First-principles data

## Ac2Te6Tl3Y (C2/m), +2% biaxial strain in the (010) plane
HSE06 results
calculated band gap: 1.75 eV

## low quartz (silica), -2% biaxial strain in the (0001) plane
DD-PBE0 results
calculated band gap: 10.40 eV
observed: unstrained SiO2 (quartz, P3121): band gap = 9.0 eV (approximate)